Crystal, Symmetry, Case, Method, Remark, Result
rhombohedral Be₆NiZn(11-20) slab, R-3m, 9.2 Å film, HSE06, -, vacuum work function 5.10 eV
triclinic La₄AlGa₃O₁₂, P-1, -, HISS, -, atomic volume 11.4 A^3/atom
Ni3Se4O10Cl2, C2/m, -, PBEsol+DMFT, not the ground state, largest local d moment surviving at long times in the paramagnet 1.876 μB; maximum instantaneous local moment of a d shell 1.911 μB
monoclinic RhAsP(001) slab, P2₁/c, 5.5 Å film, PBEsol, doubtful, vacuum work function 4.84 eV
BaRhCu₂, -, "slab cut parallel to the (11-20) plane, about 8 Å thick (on the ordered crystal's own axes)", PBEsol, -, DOS within ~0.2 eV of EF 0.547 states/eV per atom
rhombohedral Ca₄Pt₃Ag(10-10) slab, R-3m, 7.1 Å film, r2SCAN+SOC, doubtful: it includes the strain energy of another functional's geometry, surface formation energy 0.94 J/m²
orthorhombic Ba₂In₅Al₃, C222, -, optB88-vdW, -, DOS within ~0.4 eV of EF 0.294 states/eV per atom
cubic K₂Pt, Fm-3m, -, evGW0@r2SCAN, -, theoretical band-gap energy 2.42 eV
tetragonal tantalum diarsenide (TaAs₂), I4/mmm, "(001) slab, 8.5 Å film", r2SCAN, -, vacuum work function 4.92 eV
orthorhombic KNOF₂(100) slab, Pnma, 3.4 Å film, PBEsol, -, ionization energy 6.55 eV
cubic ScNbRuRh(110) slab, F-43m, 8.9 Å film, r2SCAN+D3(BJ)-ATM, -, surface formation energy 2.02 J/m²
orthorhombic CoAl₂TeO₈(100) slab, Cmmm, 9.2 Å film, PBEsol, -, net magnetic moment μ 0.09 μB per atom
rhombohedral Cs₂K₂CdP₂, R-3m, -, r2SCAN, -, formation enthalpy -0.45 eV atom⁻¹
hexagonal InGaS₃, P6₁, "point defect P_S (site 2 of 3), 1 in 18", r2SCAN+D4, -, net magnetic moment of the simulation cell (spin only) 1 μB; maximum local spin moment 0.434 μB
monoclinic WO3, P21/c, "Sc substituting for W (site 1 of 2), 1 in 8", AM05, doubtful, net magnetic moment of the simulation cell (spin only) 0.002 μB; maximum local spin moment 0.001 μB
tetragonal potassium tetrafluoropalladate(II) (K₂PdF₄), P4/mmm, -, r2SCAN, -, cell length a 6.085 Å; unit-cell parameter c 3.435 Å
Fe3C-type Pt₃Si(001) slab, -, 13.8 Å film, r2SCAN, -, average nearest-neighbor distance ⟨dNN⟩ 2.354 Å; slab thickness between the outermost nuclei 12.77 Å; minimum nearest-neighbour distance 2.274 Å
Sn2ZnO3, Pmmn, "neutral O vacancy (next to 3 Sn and 1 Zn), 24-atom cell, from the pure elements", HSE06, doubtful: it includes the strain energy of another functional's geometry, energy of formation 3.53 eV
Cs2KMoBr6, Fm-3m, -, PBEsol, -, atomic volume 35.6 A^3/atom
trigonal InGaTe₂, P-3m1, "freestanding sheet, 1 layer", MS-B86bl, doubtful: it includes the strain energy of another functional's geometry, formation enthalpy -0.34 eV atom⁻¹
tetragonal LaPd₄Sn₂(100) slab, P4₂/mnm, 8.0 Å film, WC, doubtful: it includes the strain energy of another functional's geometry, surface formation energy 1.12 J/m²
tetragonal Zr₄TiMn₇V₄, I4mm, -, PBEsol, -, D_calc 7.521 g/cm^3; average nearest-neighbor distance ⟨dNN⟩ 2.548 Å; cell length a 5.994 Å; unit-cell parameter c 12.30 Å; mean separation ⟨d⟩ between titanium and its 13 closest neighbors 2.776 Å; mean separation ⟨d⟩ between manganese and its 13 closest neighbors 2.741 Å
Ti2TaNbC4, P4mm, "(110) surface, 11.0 Å film", MACE-MPA-0 (machine-learned potential), -, surface formation energy 1.95 J/m²
cubic IrCo₇, Fm-3m, "neutral point defect Ir_Co (next to 12 Co), 32-atom cell, Ir-rich", r2SCAN, -, energy of formation 0.14 eV